Simulation summary

Task: estimate the mBJ result for AuAgSr₄O₄F₂ (space group C2/m, monoclinic) (remark: doubtful).
Answer: electron effective mass m* 1.92 m₀

Task: estimate the DFT (PBEsol) result for KHSO₃ (space group P1̄, triclinic).
Answer: electron effective mass m* 1.46 m₀

Q: What does DFT-LDA give for RbHSO₃ (space group P1̄, triclinic)?
A: The electron effective mass m* is 1.34 m₀.

Q: What does DFT (PBEsol) give for SnZrSi₂O₈ (space group I4̄, tetragonal) (1 + 1 superlattice)?
A: The electron effective mass m* is 0.47 m₀.

Q: What does DFT (PBEsol) give for CaSrNa₂Sb₂ (space group P4̄m2, tetragonal) (2 + 2 superlattice) (remark: doubtful)?
A: The electron effective mass m* is 0.60 m₀.

Q: What does MVS give for ordered Sr₀.₅Ca₀.₅O (space group P3̄m1, trigonal) (3 + 3 superlattice)?
A: The electron effective mass m* is 0.59 m₀.

Task: estimate the DFT (r2SCAN) result for Au₂KAs (space group I4̄2d, tetragonal).
Answer: electron effective mass m* 0.28 m₀

Q: What does DFT (PBEsol) give for BaHOCl (space group P63mc)?
A: The electron effective mass m* is 0.42 m₀.

Task: estimate the DFT (r2SCAN) result for Bi₂Zn₂CaBaH₂ (space group Pm, monoclinic) (1 + 1 superlattice).
Answer: electron effective mass m* 0.07 m₀

Q: What does DFT (r2SCAN) give for SnPb₂MgSe₄ (space group C2/m, monoclinic)?
A: The electron effective mass m* is 0.23 m₀.

Q: What does DFT (PBEsol) give for Ca₂LiNaCl₆ (space group R3, rhombohedral) (2 + 2 superlattice)?
A: The electron effective mass m* is 0.43 m₀.

Q: What does DFT (r2SCAN) give for Zn₂Mg₂SSe₃ (space group P4̄2₁m, tetragonal) (2 + 2 superlattice)?
A: The electron effective mass m* is 0.19 m₀.